Simulation summary

formula; case; theory; remark; overall permeation barrier along the optimal minimum-energy path (MEP) through the glass, referenced to the isolated gas species [eV]; overall diffusion barrier along the optimal minimum-energy path (MEP) through the glass, referenced to the lowest-energy site [eV]
densified non-crystalline SiO2; one NH3 molecule, at one cell's bottleneck, in a ring of 11 Si and 11 O atoms, centred 2.13 Å from the nearest atom of the undisturbed glass, closest contact H to O 1.93 Å; PBE0-D3(BJ) on r2SCAN+rVV10 geometries; "not checked against measurements; the glass is a bond-switching model; a lower path may be missing"; 0.71; 1.32